2L-YCBr | r2SCAN+rVV10 (remark: this method failed a lab check: normal stiffness) | normal stiffness Kn 41.5 GPa/nm
2L-PbSb₂S₄ | r2SCAN+rVV10 | normal stiffness Kn 37.2 GPa/nm | interlayer shear force constant per unit area 14.5 GPa/nm | vdW gap between facing atomic planes 2.802 angstrom
2L-Sr₂CoO₂Br₂ | r2SCAN+rVV10 (remark: this method failed a lab check: normal stiffness) | normal stiffness Kn 48.0 GPa/nm
2L-Nb₂PdSe₆ | r2SCAN+rVV10 | normal stiffness Kn 62.7 GPa/nm | interlayer shear force constant per unit area 22.1 GPa/nm | vdW gap between facing atomic planes 2.362 angstrom
bilayer MgCu3Cl2(OH)6 | r2SCAN+rVV10 (remark: this method failed a lab check: normal stiffness) | normal stiffness Kn 144.6 GPa/nm
2L-CoCl₂O₈ | r2SCAN+rVV10 (remark: this method failed a lab check: normal stiffness) | normal stiffness Kn 45.1 GPa/nm
2L-TiBr₂ | r2SCAN+rVV10 (remark: this method failed a lab check: normal stiffness) | normal stiffness Kn 42.5 GPa/nm
2L-YI₃ | r2SCAN+rVV10 (remark: this method failed a lab check: normal stiffness) | normal stiffness Kn 31.8 GPa/nm